1. VSnS₄ (P2/m, No. 10), sheet, 1L: vdW-DF-cx magnetization M 0.1 μB/atom
2. tetragonal Fe₂B (I4/mcm, No. 140), (101) face, 8.0 Å thick film: BLYP magnetization M 1.3 μB/atom
3. Be₂MnCo (Fm3̄m, No. 225): optB88-vdW magnetization M 0.7 μB/atom
4. SrCo₂As₂ (I4/mmm, No. 139), (101) face, 7.5 Å thick film: PBE magnetization M 0.0 μB/atom
5. L12 VPt₃, (111) face, 9.0 Å thick film: r2SCAN magnetization M 0.3 μB/atom
6. dhcp Co: LDA magnetization M 1.6 μB/atom [experiment: Co (α): saturation moment per atom = 1.71 μB]
7. Ni₃Pd, (111) film, ca. 8 Å thick, outermost nickel exchanged for gold: PBEsol (remark: doubtful) magnetization M 0.3 μB/atom
8. Ti2VSnS4Se4, sheet: HSE06 magnetization M 0.1 μB/atom